First-principles data

compound; symmetry; system; theory; result
ordered SnS0.5Se0.5; -; ultrathin sheet, uniaxial Δa/a0 = +2.4%, with a the shortest lattice vector; DFT-PBE; "average nearest-neighbour interatomic distance 2.642 Å; out-of-plane distance between the outermost atoms 2.736 Å; shortest bond length from S to its first coordination sphere 2.583 Å; longest S bond length in the first coordination shell 2.583 Å; transverse in-plane strain ε_trans -1.208 %"
Cu2NiS3; P-6m2; at the lattice parameters of Cu2NiSe3; DFT-PBE; "average nearest-neighbour interatomic distance 2.293 Å; mean radius of the first coordination shell around the sulfur site 2.370 Å"